- CsLiAg2Br4 (I222): BLYP computed band gap E_g 2.16 eV
- Pt3Nb (Pm-3m), -0.5% (001) biaxial strain: DFT-r2SCAN computed band gap E_g 0.00 eV
- ZrS (P4/nmm), +0.8% (110) biaxial strain: DFT-HSE06 computed band gap E_g 0.00 eV; vs experiment: unstrained ZrS (NaCl type, Fm-3m): band gap = 0 eV (a metal, no gap)
- ordered Cs0.5Rb0.5Au (P4/mmm): DFT (LDA) (remark: doubtful: the gap is so narrow that the bands may be crossed or inverted) computed band gap E_g 0.11 eV